1. trigonal HfSi3C2Ge2 (P3m1, trigonal), pressure: 4 GPa: PBE ΔV/V -2.959 %
2. tetragonal ordered Hf0.5Ti0.5Ge0.5Si0.5O4 (I-4m2, tetragonal), pressure: 20 GPa: PBEsol ΔV/V -8.278 %
3. 1T-PdTe2, pressure: 3 GPa: r2SCAN ΔV/V -4.836 %
4. trigonal PbGe2SnTe5 (P3m1, trigonal), pressure: 2 GPa: rev-vdW-DF2 ΔV/V -4.803 %
5. rhombohedral ordered AlP0.5As0.5 (R3m, rhombohedral), pressure: 0.5 GPa: PBE ΔV/V -0.659 %
6. tetragonal BaMnSb2 (I4/mmm, tetragonal), pressure: 8 GPa: r2SCAN ΔV/V -13.79 %
7. hexagonal B2NP (P-6m2, hexagonal), pressure: 3 GPa: r2SCAN+rVV10 ΔV/V -7.768 %
8. rhombohedral B6P (R-3m, rhombohedral), pressure: 6 GPa: PBE ΔV/V -2.835 %
9. rhombohedral WSTe (R3m, rhombohedral), pressure: 2 GPa: PBE+D3(BJ) ΔV/V -3.165 %
10. tetragonal CsPb2Cl5 (I4/mcm), at 1 GPa: PBEsol ΔV/V -5.330 %
11. rhombohedral MoS2, pressure: 1.5 GPa: PBE+D3(BJ) ΔV/V -2.696 %
12. trigonal InBSb2 (P3m1, trigonal), pressure: 3 GPa: PBEsol ΔV/V -4.814 %
13. rhombohedral MgCoO2 (R-3m, rhombohedral), pressure: 6 GPa: PBEsol ΔV/V -3.000 %
14. rhombohedral TiRuO3 (R3c, rhombohedral), pressure: 5 GPa: r2SCAN ΔV/V -2.023 %
15. paraelectric LiNbO3 (R-3c), at 10 GPa: PBE ΔV/V -5.743 %
16. tetragonal MgSr2TeO6 (P4/mmm, tetragonal), pressure: 4 GPa: r2SCAN ΔV/V -3.216 %